With HSE06 on r2SCAN geometries, we obtain for an O atom (bonded to 4 In; 2.71 Å from the defect) at interstitial H (charge -1; as a hydroxyl; nearest metals In at 2.6 Å, In at 2.6 Å, In at 2.6 Å, In at 2.8 Å and In at 3.1 Å) in amorphous indium gallium oxide with an atomic In:Ga ratio of 3:1 (remark: such values missed their lab check; a learned potential made the glass; it may ionize in a larger cell; metals trap two of the electrons, and in HSE06 such forms are almost never as stable as charge +1; includes a lasting rearrangement of the glass; the sign means little, as η is near 1) a C_Q(¹⁷O) of 2.94 MHz. Calculations on h-BN-like Al0.67Sc0.33N with 18.8% Si and 6.25% compensating vacancies on the cation sublattice, constrained to be planar (stress-free, one quasi-random Al20Sc16Si9N48 cell) with r²SCAN (remark: not checked against measurements) yield an energy relative to the wurtzite phase of 124.4 meV per formula unit.